Crystal	Symmetry	Functional	Result
Cs2RbTl2Br7	I4/mmm	r²SCAN+rVV10	Cs 5p orbital occupancy per atom 6.0; centre of gravity of the occupied Cs 5p states with respect to the Fermi energy -8.25 eV; Rb 4p orbital occupancy per atom 6.0; centre of gravity of the occupied Rb 4p states with respect to the Fermi energy -11.18 eV; Tl 6s orbital occupancy per atom 1.5; centre of gravity of the occupied Tl 6s states with respect to the Fermi energy -5.35 eV
CuMn₃Cr₈Se₁₆ (copper manganese chromium selenide)	R3m	r2SCAN	Cu 3d orbital occupancy per atom 9.7; centre of gravity of the occupied Cu 3d states with respect to the Fermi energy -1.90 eV; Mn 3d orbital occupancy per atom 5.3; centre of gravity of the occupied Mn 3d states with respect to the Fermi energy -3.43 eV; Cr 3d orbital occupancy per atom 4.7; centre of gravity of the occupied Cr 3d states with respect to the Fermi energy -2.31 eV
Y-Mg-Ir-Pd compound YMgIrPd	F4̄3m	r2SCAN	Y 4d orbital occupancy per atom 2.2; centre of gravity of the occupied Y 4d states with respect to the Fermi energy -2.86 eV; Ir 5d orbital occupancy per atom 8.4; centre of gravity of the occupied Ir 5d states with respect to the Fermi energy -2.23 eV; Pd 4d orbital occupancy per atom 9.4; centre of gravity of the occupied Pd 4d states with respect to the Fermi energy -3.28 eV
Zn₂CoWO₆ (zinc cobalt tungsten oxide)	R3	r²SCAN+U	Zn 3d orbital occupancy per atom 9.9; DOS-weighted average of E − E_VBM over occupied Zn 3d states -4.98 eV; Co 3d orbital occupancy per atom 7.2; DOS-weighted average of E − E_VBM over occupied Co 3d states -2.46 eV; W 5d orbital occupancy per atom 3.0; DOS-weighted average of E − E_VBM over occupied W 5d states -5.08 eV
Ce₃NiS₆ (cerium nickel sulfide)	Cmc2₁	r2SCAN	Ce 5d orbital occupancy per atom 1.9; Ce 4f orbital occupancy per atom 1.1; centre of gravity of the occupied Ce 4f states with respect to the Fermi energy -0.63 eV; Ni 3d orbital occupancy per atom 8.4; centre of gravity of the occupied Ni 3d states with respect to the Fermi energy -2.98 eV; S 3p orbital occupancy per atom 4.6
Zr4NiAu	P4/mcc	r2SCAN	Zr 4d orbital occupancy per atom 3.1; centre of gravity of the occupied Zr 4d states with respect to the Fermi energy -1.45 eV; Ni 3d orbital occupancy per atom 8.8; centre of gravity of the occupied Ni 3d states with respect to the Fermi energy -2.47 eV; Au 5d orbital occupancy per atom 9.5; centre of gravity of the occupied Au 5d states with respect to the Fermi energy -5.75 eV
V-Cr-Ga compound VCr₅Ga₂	P4̄m2	r2SCAN	V 3d orbital occupancy per atom 3.9; centre of gravity of the occupied V 3d states with respect to the Fermi energy -1.93 eV; Cr 3d orbital occupancy per atom 5.2; centre of gravity of the occupied Cr 3d states with respect to the Fermi energy -1.95 eV; Ga 4s orbital occupancy per atom 1.1; centre of gravity of the occupied Ga 4s states with respect to the Fermi energy -7.73 eV
CeSe₂I₂	C2/m	r²SCAN+rVV10	Ce 5d orbital occupancy per atom 2.2; Ce 4f orbital occupancy per atom 1.1; DOS-weighted average of E − E_VBM over occupied Ce 4f states -0.71 eV; Se 4p orbital occupancy per atom 4.1; DOS-weighted average of E − E_VBM over occupied Se 4p states -2.31 eV; I 5p orbital occupancy per atom 5.2
Sc-Ga-Al compound ScGa₂Al₆	C2/m	r2SCAN	Al 3p orbital occupancy per atom 2.0; centre of gravity of the occupied Al 3p states with respect to the Fermi energy -4.27 eV
Ta-V-Ru-Ga compound TaVRuGa	F4̄3m	r2SCAN	Ga 4s orbital occupancy per atom 1.1; centre of gravity of the occupied Ga 4s states with respect to the Fermi energy -7.85 eV; Ga 4p orbital occupancy per atom 2.5; centre of gravity of the occupied Ga 4p states with respect to the Fermi energy -3.71 eV
Pr₃RuI₃ (praseodymium ruthenium iodide)	P2₁/m	r²SCAN+rVV10	Pr 5d orbital occupancy per atom 2.1; centre of gravity of the occupied Pr 5d states with respect to the Fermi energy -2.50 eV; Ru 4d orbital occupancy per atom 7.5; centre of gravity of the occupied Ru 4d states with respect to the Fermi energy -1.96 eV; I 5p orbital occupancy per atom 5.3; centre of gravity of the occupied I 5p states with respect to the Fermi energy -4.45 eV
C₁₀H₁₇N₃O₅	P1̄	r²SCAN+rVV10	N 2p orbital occupancy per atom 3.9; DOS-weighted average of E − E_VBM over occupied N 2p states -5.78 eV
BaNiSi	Pnma	r2SCAN	Ba 5p orbital occupancy per atom 6.0; centre of gravity of the occupied Ba 5p states with respect to the Fermi energy -13.81 eV; Ni 3d orbital occupancy per atom 8.9; centre of gravity of the occupied Ni 3d states with respect to the Fermi energy -2.01 eV; Si 3p orbital occupancy per atom 3.6; centre of gravity of the occupied Si 3p states with respect to the Fermi energy -2.32 eV
La₃AgO₆ (lanthanum silver oxide)	P2/m	r2SCAN	Ag 4d orbital occupancy per atom 9.0; DOS-weighted average of E − E_VBM over occupied Ag 4d states -4.21 eV; La 5d orbital occupancy per atom 1.2; DOS-weighted average of E − E_VBM over occupied La 5d states -1.98 eV; La 4f orbital occupancy per atom 0.2; DOS-weighted average of E − E_VBM over occupied La 4f states -1.06 eV
DyH₃ (dysprosium hydride)	P3̄c1	r2SCAN	Dy 5d orbital occupancy per atom 2.0; centre of gravity of the occupied Dy 5d states with respect to the Fermi energy -3.81 eV; H 1s orbital occupancy per atom 1.2; centre of gravity of the occupied H 1s states with respect to the Fermi energy -4.07 eV
RbSeH·H₂O	Cmc2₁	r²SCAN+rVV10	Rb 4p orbital occupancy per atom 6.0; DOS-weighted average of E − E_VBM over occupied Rb 4p states -10.24 eV; O 2p orbital occupancy per atom 5.0; DOS-weighted average of E − E_VBM over occupied O 2p states -4.66 eV; H 1s orbital occupancy per atom 0.5; DOS-weighted average of E − E_VBM over occupied H 1s states -5.90 eV
ScVO₂(SeO₃)₂	P2₁/c	r2SCAN	Sc 3d orbital occupancy per atom 1.1; DOS-weighted average of E − E_VBM over occupied Sc 3d states -3.20 eV; V 3d orbital occupancy per atom 2.9; DOS-weighted average of E − E_VBM over occupied V 3d states -3.17 eV; Se 4p orbital occupancy per atom 2.1; DOS-weighted average of E − E_VBM over occupied Se 4p states -4.91 eV
Rb2Pa2UTe6	C2/m	r²SCAN+rVV10	U 5f orbital occupancy per atom 3.1; centre of gravity of the occupied U 5f states with respect to the Fermi energy -0.88 eV; Te 5s orbital occupancy per atom 1.7; centre of gravity of the occupied Te 5s states with respect to the Fermi energy -11.36 eV; Te 5p orbital occupancy per atom 4.5; centre of gravity of the occupied Te 5p states with respect to the Fermi energy -3.02 eV
YBi3V4O16	C222	r2SCAN	V 3d orbital occupancy per atom 2.9; DOS-weighted average of E − E_VBM over occupied V 3d states -3.33 eV; O 2p orbital occupancy per atom 4.8; DOS-weighted average of E − E_VBM over occupied O 2p states -2.37 eV
Ag₃O (silver oxide)	P2₁/m	r2SCAN	Ag 4d orbital occupancy per atom 9.8; centre of gravity of the occupied Ag 4d states with respect to the Fermi energy -3.87 eV; O 2p orbital occupancy per atom 5.1; centre of gravity of the occupied O 2p states with respect to the Fermi energy -3.15 eV
SrNiAlSi₂ (strontium nickel aluminum silicide)	I4̄m2	r2SCAN	Ni 3d orbital occupancy per atom 8.9; centre of gravity of the occupied Ni 3d states with respect to the Fermi energy -1.89 eV; Al 3p orbital occupancy per atom 2.3; centre of gravity of the occupied Al 3p states with respect to the Fermi energy -4.56 eV; Si 3p orbital occupancy per atom 3.3; centre of gravity of the occupied Si 3p states with respect to the Fermi energy -3.35 eV
Mn₂CrGeSe₆	R3	r2SCAN	Mn 3d orbital occupancy per atom 5.3; centre of gravity of the occupied Mn 3d states with respect to the Fermi energy -3.59 eV; Cr 3d orbital occupancy per atom 4.8; centre of gravity of the occupied Cr 3d states with respect to the Fermi energy -2.48 eV; Ge 4s orbital occupancy per atom 1.7; centre of gravity of the occupied Ge 4s states with respect to the Fermi energy -7.71 eV
Rh₄Si₃P	Pm	r2SCAN	Rh 4d orbital occupancy per atom 8.3; centre of gravity of the occupied Rh 4d states with respect to the Fermi energy -3.32 eV; Si 3p orbital occupancy per atom 2.6; centre of gravity of the occupied Si 3p states with respect to the Fermi energy -4.21 eV; P 3p orbital occupancy per atom 3.3; centre of gravity of the occupied P 3p states with respect to the Fermi energy -5.02 eV
Pb₂OsO₅ (lead osmium oxide)	Immm	r2SCAN	Pb 6s orbital occupancy per atom 1.7; centre of gravity of the occupied Pb 6s states with respect to the Fermi energy -6.63 eV; Pb 6p orbital occupancy per atom 0.9; centre of gravity of the occupied Pb 6p states with respect to the Fermi energy -4.30 eV; Os 5d orbital occupancy per atom 5.2; centre of gravity of the occupied Os 5d states with respect to the Fermi energy -4.87 eV
Co₃NiAs₄ (cobalt nickel arsenide)	Pm	r2SCAN	As 4p orbital occupancy per atom 3.6; centre of gravity of the occupied As 4p states with respect to the Fermi energy -4.74 eV
Na2SrAg2As2	R-3m	r2SCAN	Ag 4d orbital occupancy per atom 9.9; centre of gravity of the occupied Ag 4d states with respect to the Fermi energy -5.12 eV; As 4s orbital occupancy per atom 1.8; centre of gravity of the occupied As 4s states with respect to the Fermi energy -10.98 eV; As 4p orbital occupancy per atom 4.6; centre of gravity of the occupied As 4p states with respect to the Fermi energy -2.57 eV
Tl₂CaOsO₆ (thallium calcium osmium oxide)	C2/m	r2SCAN	O 2p orbital occupancy per atom 4.8; DOS-weighted average of E − E_VBM over occupied O 2p states -3.04 eV
C₁₄H₉N₃O₃	P2₁	r²SCAN+rVV10	N 2p orbital occupancy per atom 3.0; DOS-weighted average of E − E_VBM over occupied N 2p states -4.50 eV
Ga2GeSb	I-42d	r²SCAN+rVV10	Ga 4s orbital occupancy per atom 1.1; centre of gravity of the occupied Ga 4s states with respect to the Fermi energy -6.31 eV; Ga 4p orbital occupancy per atom 2.0; Ge 4s orbital occupancy per atom 1.3; centre of gravity of the occupied Ge 4s states with respect to the Fermi energy -8.23 eV; Ge 4p orbital occupancy per atom 2.8
ScFeCo2Sb2	Pmn21	r2SCAN	Sc 3d orbital occupancy per atom 2.0; centre of gravity of the occupied Sc 3d states with respect to the Fermi energy -1.99 eV; Fe 3d orbital occupancy per atom 6.6; centre of gravity of the occupied Fe 3d states with respect to the Fermi energy -3.08 eV; Co 3d orbital occupancy per atom 8.1; centre of gravity of the occupied Co 3d states with respect to the Fermi energy -1.58 eV
Y3Pt4Ge4	Immm	r2SCAN	Ge 4p orbital occupancy per atom 3.0; centre of gravity of the occupied Ge 4p states with respect to the Fermi energy -3.63 eV
Fe-Ir-Ga compound Fe₄IrGa	P4/mmm	r2SCAN	Ga 4p orbital occupancy per atom 2.7; centre of gravity of the occupied Ga 4p states with respect to the Fermi energy -4.20 eV